DFT results

SrY2S2F4 (I4/mmm) was studied in hybrid DFT (HSE06), where its calculated Eg (direct) equals 2.74 eV and its calculated energy gap including spin-orbit interaction equals 2.70 eV.
Cs12C2Te5 (P-62m) was studied in hybrid DFT (HSE06), where its calculated band gap equals 2.45 eV.